Relaxed structures from a DFT study of the reaction Ta-N-H* + AlCl3 → Ta-N-AlCl2* + HCl (next cycle's ligand exchange; following N-H* + TaCl5 → N-TaCl4* + HCl and then N-TaCl4* + NH3 → N-TaCl3(NH2)* + HCl and then N-TaCl3(NH2)* + NH3 → N-TaCl2(NH2)2* + HCl and then N-TaCl2(NH2)2* + NH3 → N-TaCl(NH2)3* + HCl and then N-TaCl(NH2)3* + NH3 → N-Ta(NH2)4* + HCl; the grafted Ta is bonded to one NH of the surface) on β-Si3N4(0001) with 6.0 NH2 and 6.0 NH per nm²

They can include metastable forms, forms that only their symmetry keeps from distorting, and reference structures, such as a clean host or a free molecule. Many lattices were held, and may come from another functional. Learned potentials proposed many of the starting structures, and made any amorphous part.

A slab (1 Al, 2 Cl, 51 H, 73 N, 45 Si and 1 Ta atoms), relaxed in r2SCAN+rVV10 with the first 60 atoms held:
173
Lattice="13.1581 0 0 -6.5791 11.3953 0 0 0 27.5" pbc="T T F"
H 10.907 0.976 6
H 6.859 1.361 6
H 1.971 1.461 6
H 4.328 4.775 6
H 0.28 5.159 6
H 8.55 5.26 6
H -2.251 8.573 6
H 6.859 8.958 6
H 1.971 9.058 6
H 4.546 1.866 6.36
H -0.657 2.727 6.36
H 9.268 3.005 6.359
H -2.033 5.664 6.36
H 5.922 6.525 6.36
H 2.69 6.803 6.359
H 4.546 9.463 6.36
H -0.657 10.323 6.36
H -3.89 10.602 6.359
N 8.772 0 7.197
Si 10.487 0.212 7.197
Si 7.731 1.378 7.197
Si 1.52 2.207 7.197
N -0.203 2.392 7.197
N 4.609 2.426 7.197
N 8.752 2.779 7.197
N 2.193 3.798 7.197
Si 3.908 4.011 7.197
Si 1.152 5.177 7.197
Si 8.099 6.006 7.197
N -1.97 6.225 7.197
N 6.376 6.19 7.197
N 2.173 6.577 7.197
N -4.386 7.597 7.197
Si -2.672 7.809 7.197
Si 7.731 8.975 7.197
Si 1.52 9.804 7.197
N -0.203 9.989 7.197
N 4.609 10.023 7.197
N -4.406 10.375 7.197
N 4.386 0 8.649
N 10.985 1.02 8.649
N 1.97 1.372 8.649
N 6.782 1.406 8.649
Si 5.059 1.591 8.649
Si -1.152 2.42 8.649
Si 9.251 3.586 8.649
N -2.193 3.798 8.649
N 4.406 4.818 8.649
N 0.203 5.205 8.649
N 8.549 5.171 8.649
Si -1.52 5.39 8.649
Si 5.427 6.218 8.649
Si 2.672 7.384 8.649
N 4.386 7.597 8.649
N -2.173 8.617 8.649
N 1.97 8.969 8.649
N 6.782 9.003 8.649
Si 5.059 9.188 8.649
Si -1.152 10.017 8.649
Si -3.908 11.183 8.649
N 8.77 0.002 10.115
Si 10.488 0.208 10.1
Si 7.738 1.391 10.1
Si 1.507 2.205 10.102
N -0.219 2.39 10.094
N 4.617 2.41 10.098
N 8.756 2.796 10.096
N 2.192 3.796 10.127
Si 3.912 3.995 10.101
Si 1.156 5.184 10.099
Si 8.085 6.011 10.099
N -1.964 6.212 10.094
N 6.358 6.193 10.098
N 2.178 6.589 10.094
N -4.382 7.598 10.125
Si -2.662 7.799 10.102
Si 7.742 8.984 10.099
Si 1.51 9.808 10.094
N -0.216 9.983 10.1
N 4.614 10.013 10.097
N -4.394 10.385 10.095
N 10.963 1.027 11.545
N 1.968 1.369 11.548
N 0.206 5.203 11.544
N 1.982 8.983 11.541
Si 5.078 9.182 11.547
N 6.796 1.42 11.552
Si 5.079 1.584 11.562
Si -1.165 2.409 11.555
Si 9.241 3.61 11.552
N 4.406 4.801 11.556
N 8.528 5.184 11.554
Si -1.509 5.39 11.557
Si 5.41 6.204 11.557
Si 2.656 7.39 11.56
N -2.165 8.599 11.558
N 6.796 8.991 11.551
Si -1.143 9.992 11.575
Si -3.898 11.192 11.555
N 10.96 3.803 11.659
N 4.379 7.594 11.666
N -2.176 11.384 11.666
N -0.156 2.389 12.933
N 4.58 2.455 12.946
N 8.713 2.761 12.939
N 6.408 6.198 12.949
N -2.023 6.258 12.945
N 2.133 6.508 12.931
N 4.622 10.097 12.911
N -4.412 10.329 12.936
Si 10.486 0.245 13.025
Si 7.717 1.374 13.017
Si 1.541 2.189 13.014
Si 3.893 4.019 13.014
Si 1.128 5.127 13.008
Si 8.106 6.006 13.019
Si -2.693 7.835 13.024
Si 7.728 8.964 13.01
Si 1.58 9.829 12.993
N -0.123 9.973 12.967
N 8.782 0.032 13.121
N 2.195 3.781 13.156
N 8.758 7.592 13.161
H 4.152 1.824 13.626
H -0.453 3.109 13.601
H -2.486 5.621 13.597
H -3.652 10.259 13.619
H -0.473 10.65 13.647
H 9.411 2.837 13.671
H 2.829 6.521 13.673
H 6.032 6.828 13.655
H 4.851 9.629 13.778
H 3.165 8.708 14.166
N 6.757 1.264 14.437
N 2.119 1.385 14.429
N 0.094 4.949 14.373
N 8.667 5.197 14.44
N -2.314 8.771 14.416
N 2.22 9.018 14.392
N 10.978 0.951 14.51
N 4.316 4.895 14.462
H -0.688 5.579 14.473
N 6.756 8.954 14.463
H 1.842 0.424 14.575
H 11.883 1.398 14.556
H 5.311 5.035 14.596
H -1.339 8.937 14.623
H 6.052 1.952 14.65
H 8.275 4.294 14.665
H 6.468 9.867 14.799
H 0.107 7.318 14.936
H 10.307 1.409 15.107
H 7.233 8.477 15.22
H 7.141 0.805 15.251
H 2.031 1.925 15.281
H 3.921 4.43 15.274
H 0.531 4.776 15.27
H 8.757 5.778 15.264
H -2.769 8.447 15.264
N 0.241 7.656 15.881
Ta 1.868 8.653 16.27
H 2.473 11.221 16.35
H 3.546 6.584 16.37
N 3.431 7.544 16.681
N 1.967 10.543 16.909
H 4.295 7.882 17.087
Al -0.423 7.121 17.481
H 1.588 10.975 17.738
Cl -2.503 7.507 17.824
Cl 0.11 5.107 18.003
N 0.767 8.335 18.311
H 0.33 9.165 18.702
H 1.371 7.961 19.036
